Simulation summary

- amorphous phase of Nb₂O₅, one H2 molecule: r²SCAN+rVV10 (remark: not checked against measurements; a learned potential made the glass) barrier to permeation (highest point of the easiest path through the glass, relative to the free gas, median over 5 cells) 0.70 eV, barrier to permeation with zero-point energy (highest point of the easiest path through the glass, relative to the free gas, median over 5 cells) 0.84 eV, barrier to diffusion (highest point of the easiest path through the glass, relative to the lowest site, median over 5 cells) 0.86 eV, barrier to diffusion with zero-point energy (highest point of the easiest path through the glass, relative to the lowest site, median over 5 cells) 0.89 eV
- Au6/Ag(111), lowest-energy structure found, unreacted with the surface: DFT (PBEsol) (remark: the same calculation in r2SCAN+rVV10 missed its lab check; a larger cell may hold a lower, longer shape) binding energy per atom against isolated adatoms (positive if bound) 0.33 eV, energy to detach one atom as an isolated adatom 0.56 eV, energy per atom relative to the bulk metal 0.42 eV, binding energy per atom against free atoms (positive if bound) 3.32 eV, energy to split into adsorbed clusters of 4 and 2 atoms 0.91 eV, energy to split into adsorbed clusters of 3 and 3 atoms 0.89 eV
- gaseous CoHCl2, name: dichlorohydridocobalt: ωB97M-V//ωB97X-D3(BJ) Co 3d share of the extra electron's orbital in the relaxed anion 89 %, Cl 3p share of the extra electron's orbital in the relaxed anion 11 %, root-mean-square radius of the extra electron's orbital in the relaxed anion 1.1 Å
- β-Si3N4(0001) with 6.0 OH and 6.0 NH per nm², reaction O-H* + SiMe3(NMe2) → O-SiMe3* + HNMe2 (first ligand exchange), 1.50 nm² cell: ωB97M-V//r²SCAN+rVV10 with a CCSD(T) cluster correction (remark: not checked against measurements) adsorption energy before reaction (negative if bound) -0.88 eV, reaction energy (from the separated reactants to the separated products) -1.00 eV, reaction energy (from the separated reactants to the adsorbed products, before desorption) -1.80 eV, desorption energy of the gaseous product 0.80 eV
- hydrogenated amorphous silicon nitride (SiN:H) with 20% H (modelled as Si44N62H26), reaction Si-H + HF → Si-F + H2 of one molecule with one Si-H bond, at one 1.49 Å bond picked as typical, with the attacked Si bonded to 1 H and 3 N, and the leaving H to 1 Si: r²SCAN+rVV10 (remark: not checked against measurements; the glass is a bond-switching model) energy of the molecule beside the bond before it reacts (relative to the free gas and the empty glass) -0.54 eV
- Ru (hcp) sigma-7 (213̄0)[0001] symmetric tilt boundary containing S, one solute per 0.61 nm² of boundary area: DFT (r2SCAN) (remark: only its sign was checked against measurements; the host has moments that may be an artifact) Rice-Wang change in the work of separation per solute atom (negative if embrittling) (solute left where the cleavage finds it) -2.37 eV, change in the work of separation per area (solute left where the cleavage finds it) -0.62 J/m²
- theta-Al2O3 in C2/m, N on O's site next to a vacancy of Al, in its lowest form at each charge: DFT (r2SCAN) (remark: not checked against measurements) relaxation volume (charge -2, Fermi level at the valence band top) -0.4 Å³, relaxation volume (charge -2, Fermi level at the conduction band bottom) -14.7 Å³
- gas-phase reaction BH3(PMe3) → BH3 + PMe3: a collision-limit estimate on PBE0-D3(BJ) (remark: not checked against measurements) log10 of an upper bound on the high-pressure rate constant in s⁻¹ (200 °C) -3.0, log10 of an upper bound on the high-pressure rate constant in s⁻¹ (300 °C) 0.5, log10 of an upper bound on the high-pressure rate constant in s⁻¹ (400 °C) 3.0
- (2×1) phase of Cl-covered Si(001), reaction PH3(g) + Cl* → PH2* + HCl(g) (exchange with a surface group; the two bonds swap partners) at a surface Si atom, 2.36 nm² surface cell: RPBE//r²SCAN+rVV10 (remark: not checked against measurements; includes a rearrangement after desorption) overall barrier (largest rise from any state to a later one, desorption included) 1.72 eV
- additional rhodium atom in the amorphous W₃₆Si₁₄N₅₀ matrix, atom relaxed after insertion at the largest voids, unweighted mean over sites: PBEsol on r²SCAN geometries (remark: the same calculation in r2SCAN missed its lab check; a learned potential made the glass; the glass settled further at some sites; single hops understate the barrier to diffusion) barrier of the easiest single hop 1.02 eV, solution energy at the easiest hop's saddle (against bulk Rh) 1.35 eV
- beta-Ga₂O₃, vacant Ga site, Ga site type: 4 × O at mean 1.84 Å, spin polarization 1 μB at q = -2 and 0 μB at q = -3, metastable minimum used for q = -2: DFT (r2SCAN) (remark: one charge is never the lowest (negative U); other motions may carry the capture; the host also self-traps holes; such barriers missed their lab check, and real ones can be far lower) Marcus capture barrier (hole capture at charge -3) 0.07 eV
- P21/c ZrO₂ with 18.8% of the cations replaced by Sm, charge-balanced by O vacancies at 4.69% site concentration, cell and ions relaxed to zero stress, single Zr₂₆Sm₆O₆₁ SQS cell: HSE06 on r²SCAN+rVV10 geometries (remark: not checked against measurements; the polar phase is strongly distorted; 4f levels left out) highest filled level relative to the polar Pca21 phase's (aligned at the anions) -0.09 eV, lowest empty level relative to the polar Pca21 phase's (aligned at the anions) 0.04 eV
- AlH3(NMe3) adsorbed on bare NiAl(110), adsorbed without dissociation, 1.08/nm²: vdW-DF2 (remark: the same calculation in r2SCAN+rVV10 missed its lab check) adsorption energy (negative if bound) -0.84 eV
- CH₃C(CH₂)CH₃(ads) → CH₃C(CH₂)CH₂(ads) + H(ads) on Si-terminated tetragonal WSi₂(112): rev-vdW-DF2 C-H distance in the transition state (breaking bond) 1.38 Å, magnitude of the transition state's imaginary frequency (rigid slab) 861 cm-1, net Bader charge on the adsorbate in the transition state -0.58 e, zero-point correction to the forward barrier -0.17 eV
- alpha-quartz SiO₂ in #154, defect pair of a N-for-O substitution and a C-for-O substitution, charge +1, atom: Si with 3 O at 1.60 to 1.62 Å and 1 N at 1.89 Å, 1.9 Å from the defect: PBEsol ΔSCF on r²SCAN geometries (remark: such values missed their lab check; the frozen core may make Si's shifts 10 to 20% too large) core-level Si 2p binding-energy shift (relative to the perfect crystal) 1.29 eV
- adsorbed Mo(NH₂)F₂ on β-phase Mo₂N(001) with a mixed Mo–N termination: r²SCAN+rVV10//rev-vdW-DF2 (remark: the same calculation in rev-vdW-DF2 missed its lab check) formation energy (against Mo(s), HF(g), NH3(g) and H2(g)) -3.56 eV